Calculated properties

* clean W(110) surface, reaction AlMe2(OiPr) → AlC4H10O* + CH3* (AlMe2(OiPr) = isopropoxodimethylaluminium) at a full inhibitor layer of butanethiol (bound by BuSH → C4H9* + S* + ½ H2; 2.7 per nm²), less one molecule per cell,, 10 Pa gas pressure, 1.48 nm² cell: transition-state theory on r2SCAN+rVV10 (remark: not checked against measurements; the product can fall back, so it assumes a further step that takes 1 s; with estimated vibrations) log10 of the net turnover frequency in s⁻¹ at 150 °C, neglecting competing reactions 0.1, log10 of the net turnover frequency in s⁻¹ at 250 °C, neglecting competing reactions 0.1, log10 of the net turnover frequency in s⁻¹ at 350 °C, neglecting competing reactions 0.1
* clean Ru(0001) surface, reaction Hf(NMe2)4 → Hf(NMe2)3* + NMe2* (Hf(NMe2)4 = tetrakis(dimethylamido)hafnium), 10 Pa gas pressure, 1.01 nm² cell: transition-state theory on r2SCAN+rVV10 (remark: this method missed its lab check on sticking probabilities; crowded by its periodic images; the product can fall back, so it assumes a further step that takes 1 s; with estimated vibrations) log10 of the net turnover frequency in s⁻¹ at 150 °C, neglecting competing reactions 0.4, log10 of the net turnover frequency in s⁻¹ at 250 °C, neglecting competing reactions 0.3, log10 of the net turnover frequency in s⁻¹ at 350 °C, neglecting competing reactions 0.2, log10 of the net turnover frequency in s⁻¹ at 450 °C, neglecting competing reactions 0.2
* a-Si₃N₄ (4.3 NH₂/nm², 4.3 NH/nm²) after the reaction N-H* + MoCl₅ → N-MoCl₄* + HCl, reaction MoCl4* + H2 → MoHCl3* + HCl, 10 Pa gas pressure, 1.16 nm² cell: transition-state theory on r2SCAN+rVV10 (remark: not checked against measurements; its edge-sharing tetrahedra may be unusually reactive; one patch of a glass that a learned potential made; the adsorbed by-product has given its proton to another atom; the precursor's own reaction is doubtful; the slab has a lower form) log10 of the net turnover frequency in s⁻¹ at 150 °C, neglecting competing reactions -9.7, log10 of the net turnover frequency in s⁻¹ at 250 °C, neglecting competing reactions -7.5, log10 of the net turnover frequency in s⁻¹ at 350 °C, neglecting competing reactions -6.0, log10 of the net turnover frequency in s⁻¹ at 450 °C, neglecting competing reactions -4.9
* dried amorphous SiO₂ surface exposing strained Si sites (free OH density 1.4 nm⁻²), reaction Ge2H6 → Ge2H5* + H* (with the H going to the surface's O, opening one of the surface's Si-O bonds), 10 Pa gas pressure, 1.45 nm² cell: transition-state theory on rev-vdW-DF2//r2SCAN+rVV10 (remark: this method missed its lab check on sticking probabilities; one patch of a glass that a learned potential made; the slab has a lower form) log10 of the net turnover frequency in s⁻¹ at 150 °C, neglecting competing reactions -8.6, log10 of the net turnover frequency in s⁻¹ at 250 °C, neglecting competing reactions -6.8, log10 of the net turnover frequency in s⁻¹ at 350 °C, neglecting competing reactions -5.6, log10 of the net turnover frequency in s⁻¹ at 450 °C, neglecting competing reactions -5.1